DFT results

crystal & case & theory & remark & ΔG° at 25 °C [kJ mol⁻¹] \\
\hline
aqueous conversion of [Ta(C7H3NO4)(OH)3(H2O)] (pentagonal bipyramidal, singlet, ligand bound by 2 carboxyl O and 1 ring N) to [Ta(C7H3NO4)(OH)3] (octahedral, singlet, ligand bound by 2 carboxyl O and 1 ring N) & balanced by liquid water; ligand, in any protonation state: dipicolinate & PBE0-D3(BJ)/SMD//B3LYP-D4 with no outer waters & not checked against measurements & 16.2 \\
the aqueous conversion of [CeF4(H2O)2]⁻ (distorted octahedral, doublet) to [CeF4(H2O)3]⁻ (capped trigonal prismatic, doublet) & balanced by liquid water & LC-ωPBE-D3(BJ)/SMD//B3LYP-D4 with no outer waters & not checked against measurements & 15.4 \\
the aqueous conversion of [Zn(N2H4)(H2O)5]²⁺ (octahedral, singlet, ligand bound by 1 amine N) to [Zn(N2H4)(H2O)4]²⁺ (trigonal bipyramidal, singlet, ligand bound by 1 amine N) & balanced by liquid water; ligand, in any protonation state: hydrazine & LC-ωPBE-D3(BJ)/SMD//B3LYP-D4 with no outer waters & not checked against measurements & 2.2 \\
the aqueous conversion of [Al(C6H8N3O2)(H2O)3]²⁺ (octahedral, singlet, ligand bound by 1 amine N, 1 carboxyl O and 1 ring N, protonated at ring N) to [Al(C6H10N3O2)(OH)2(H2O)2]²⁺ (trigonal bipyramidal, singlet, ligand bound by 1 carboxyl O, protonated at amine N and ring N ×2) & balanced by liquid water; ligand, in any protonation state: L-histidinate & ωB97M-V/SMD//B3LYP-D4 with no outer waters & not checked against measurements & 7.6 \\